Computed values

crystal; space group; functional; result; lab value
SrMnO2; P2/c; the RPA on formation and cohesion (on r²SCAN's orbitals); cohesive energy E_coh from ACFDT-RPA 4.63 eV/atom; -
HgIn2Te2; P2_1/m; the RPA on formation and cohesion (on r²SCAN's orbitals); cohesive energy E_coh from ACFDT-RPA 2.18 eV/atom; -
InZr2Te4; P2/m; the RPA on formation and cohesion (on r²SCAN's orbitals); cohesive energy E_coh from ACFDT-RPA 4.15 eV/atom; -
Ga(SH)S; Pna2_1; the RPA on formation and cohesion (on r²SCAN's orbitals); "cohesive energy E_coh from ACFDT-RPA 3.20 eV/atom; RPA formation energy -0.57 eV/atom"; -
strontium diiodide (SrI2); Pnma; the RPA on formation and cohesion (on r²SCAN's orbitals); "cohesive energy E_coh from ACFDT-RPA 3.27 eV/atom; RPA formation energy -1.97 eV/atom"; SrI2 (Pbca): cohesive energy = 224.2 kcal/mol, formation enthalpy = -135.5 kcal/mol (298 K)
NbPS; Immm; the RPA on formation and cohesion (on r²SCAN's orbitals); "cohesive energy E_coh from ACFDT-RPA 5.28 eV/atom; RPA formation energy -0.94 eV/atom"; -
brownmillerite Sr2In2O5; Ima2; the RPA on formation and cohesion (on r²SCAN's orbitals); cohesive energy E_coh from ACFDT-RPA 4.64 eV/atom; -
LiBaN; Pnma; the RPA on formation and cohesion (on r²SCAN's orbitals); "cohesive energy E_coh from ACFDT-RPA 3.14 eV/atom; RPA formation energy -0.476 eV/atom"; -
SrSiF6; R-3m; the RPA on formation and cohesion (on r²SCAN's orbitals); "cohesive energy E_coh from ACFDT-RPA 5.04 eV/atom; RPA formation energy -3.75 eV/atom"; -
Li2B2S5; Cmcm; the RPA on formation and cohesion (on r²SCAN's orbitals); "cohesive energy E_coh from ACFDT-RPA 3.93 eV/atom; RPA formation energy -0.85 eV/atom"; -
HfZr2N4; Cmcm; the RPA on formation and cohesion (on r²SCAN's orbitals); cohesive energy E_coh from ACFDT-RPA 6.96 eV/atom; -
MgPdBe4; F-43m; the RPA on formation and cohesion (on r²SCAN's orbitals); "cohesive energy E_coh from ACFDT-RPA 3.28 eV/atom; RPA formation energy -0.332 eV/atom"; -